First-principles data

| Formula | Symmetry | Functional | net magnetization [Bohr magnetons per atom] |
|---|---|---|---|
| Ruddlesden-Popper ZrBa2O4 | - | r2SCAN+rVV10 | 0.0 |
| Na3GeS3 | R-3 | r2SCAN+rVV10 | 0.0 |